am-InGaZnO4, O atom (neighbours Ga at 1.86 Å (which has 4 O), In at 2.06 Å (5 O), In at 2.21 Å (6 O)), 1 eV broadening applied, energies calibrated with the experimental ZnO peak, for defect-free quenched realization 8 after reorganising to a lower-energy structure by r2SCAN with half a core hole (remark: such values missed their lab check; a learned potential made the glass) → photon energy at which the O K-edge absorption cross section first reaches 0.25 Mb 531.29 eV, normalized first moment of the O K-edge XAS spectrum over 528–548 eV 538.89 eV, O K-edge NEXAFS peak position (1st of 3) 533.1 eV, energy of the 2nd of 3 peaks in the O K-edge XANES 538.0 eV, oxygen K-edge NEXAFS peak position (3rd peak out of 3) 546.0 eV